Computed values

Within DFT (r2SCAN), MgLu2GeO6 in R3 is found to have a volume of 11.1 Å³/atom.